Simulation summary

At the HSE06 hybrid DFT level, thortveitite-type Mn2P2O7 [C2/m] shows a calculated band gap of 4.66 eV.
At the HSE12s level, Rb3CrTe4 [I-43m] (-1% biaxial strain in the (001) plane) shows a calculated band gap of 0.00 eV.
At the HSE06 hybrid DFT level, ordered Sn1.5Ge1.5Cl8 [P1] (uniaxially strained by +4.5% along [100]) shows a calculated band gap of 2.38 eV.
At the HISS level, V3Fe [Pm-3n] shows a calculated band gap of 0.00 eV.
At the DFT-LDA level, YCa2SbO6 [Fm-3m] shows a calculated band gap of 3.36 eV.
According to DFT (PBEsol), CoRh3 [Pm-3m] (uniaxially strained by -0.75% along [110]) has a calculated band gap of 0.00 eV.
According to HSE06 hybrid DFT, PbAl2GaLa2 [P-6m2] (in the La2GaAl2Ge lattice) has a calculated band gap of 0.00 eV.
At the AK13 level, GaNa4Cl5 [C2/m] shows a calculated band gap of 5.03 eV.
At the HSE12s level, BiSnIn2Au [P3m1] shows a calculated band gap of 0.00 eV.
At the r2SCAN meta-GGA level, 4H-Ge (sheared by +1.5% between the [11-20] and [1-100] axes) shows a calculated band gap of 0.18 eV.
According to r2SCANh, In4CdSe7 [C2/c] has a calculated band gap of 1.15 eV.
At the r2SCAN+D3(BJ) level, C2H4Se2 [Pna21] shows a calculated band gap of 1.70 eV.
At the vdW-DF3-opt1 level, InRhMg2 [Cmcm] shows a calculated band gap of 0.00 eV.
According to B3LYP, SnPb2SrTe3S [Pm] (uniaxially strained by -2% along [100]) has a calculated band gap of 1.49 eV.
At the r2SCAN meta-GGA level, AlW5Ti6 [Immm] (+3% strain along [100], no Poisson relaxation) shows a calculated band gap of 0.00 eV.
As measured, FeSi2 (β, Cmce) has a band gap of 0.83 eV (single crystal, indirect, p-type, extrapolated to 0 K, exciton binding energy of 12.6 meV assumed, optical absorption). According to DFT-LDA, β-FeSi2 ((010) in-plane biaxial strain of -3%, no out-of-plane cell relaxation) has a calculated band gap of 0.88 eV.